Calculated properties

formula; symmetry; case; functional; remark; result
molybdenum substituted for rhodium at the coincidence interface of RhAl(110) and oxygen-terminated alpha-quartz SiO2(0001); -; one solute atom per 1.25 nm², matched at 10:6 surface cells, rotated by 0°, SiO2 strained by 0.9% and -1.1%; PBEsol; "the same calculation in r2SCAN missed its lab check; an idealized interface, with no sites tried inside the SiO2; the partner has distorted; the conductor would break within itself first; the fracture surfaces are metastable; the bare oxygen-rich face may have a lower form"; solute-induced change in the work of separation per solute atom in the Rice-Wang model, solute on the RhAl side after fracture (negative = embrittling) 0.80 eV
ZrSiO4; I4_1/amd; P-P pair (P_Si–P_Si), in its lowest form at each charge; r2SCAN; not checked against measurements; "lowest principal value of the force dipole tensor at defect charge q = 0 (positive when it dilates the crystal) 3.0 eV; middle principal value of the elastic dipole tensor P_ij at q = 0 (positive = expands the crystal) 3.9 eV; elastic dipole tensor, max. principal value (q = 0, > 0 for expansion) 7.2 eV"
gaseous TaCl3Br2; -; name: dibromotrichlorotantalum; G0W0@ωB97X-D3(BJ)//ωB97X-D3(BJ); not checked against measurements; "electron binding energy of occupied level 13, numbered downward from the highest with degenerate levels taken together 14.8 eV; electron binding energy of occupied level 14, numbered downward from the highest with degenerate levels taken together 24.6 eV; electron binding energy of occupied level 15, numbered downward from the highest with degenerate levels taken together 24.6 eV; electron binding energy of occupied level 16, numbered downward from the highest with degenerate levels taken together 25.4 eV"
protonolysis reaction TiI4 + CH3C(O)OH → Ti(CH3C(O)O)I3 + HI in the gas phase; -; -; ωB97X-D3(BJ); -; "entropy of reaction at 298 K and 1 bar -2.8 J/(mol K); ZPE contribution to the enthalpy of reaction -15.4 kJ mol⁻¹"
diamond-cubic Ge; Fd-3m; Co on Ge's site, at the measured lattice, charge 0, spin 1/2, about C3v symmetry; DD-PBE0 on HSE06 geometries; may be spin-contaminated; "total net spin on cobalt atoms 1.42 electrons; total net spin on germanium atoms -0.42 electrons"
cubic diamond (C); -; Sb on a lattice site, charge 0, spin 1/2, about C3v symmetry, nucleus: C with 3 C at 1.51 Å and 1 Sb at 1.89 Å, 1.89 Å from the atom with the most spin; r²SCAN on HSE06 geometries; "the cell is far too small for this state; in a test radical the isotropic part was over 25% off the all-electron value"; "carbon-13 contact hyperfine coupling 36.9 MHz; axial component b of the carbon-13 hyperfine tensor (A∥ = a + 2b) 0.64 MHz"
hydroxyl-terminated wurtzite ZnO(0001) with bridging OH at a surface density of 5.6 nm⁻²; -; "N atom (in NH2; bonded to 2 H, and to 2 Zn of the surface) of the adsorbed product of the step OH* + NH3 → NH2* + H2O, coverage 0.92 per nm²"; r²SCAN on r²SCAN+rVV10 geometries; "the slab has an unscreened polarization field; the product may have lower forms"; "ground-state Bader charge of N -1.33 e; q_Bader(N) with the core hole (hole charge included) -1.25 e; increase in the adsorbate's Bader electron population with the core hole (an overestimate of the charge transfer) 0.37"
chlorinated monoclinic HfO2(-111) with 2.3 terminal Cl per nm² and 6.9 bridging Cl per nm²; -; one impact of a neutral 15 eV Ar atom, incident along the normal, aimed at a point 0.1 Å from the middle of the widest gap between the top atoms, on a line that passes 0.14 Å from O 0.6 Å below the top and 1.89 Å from Hf 0.1 Å below the top, slab at 0 K, depths below the host's highest atom, negative above it; r²SCAN molecular dynamics; "the total energy wasn't well conserved; one trajectory, not a mean"; "E_kin,slab(t = 53.7 fs) 3.88 eV; E_kin,slab(t = 58.9 fs) 5.02 eV; E_kin,slab(t = 132.3 fs) 4.16 eV; E_kin,slab(t = 195.3 fs) 6.18 eV; E_kin,slab(t = 219.3 fs) 5.76 eV; E_kin,slab(t = 267.3 fs) 6.35 eV"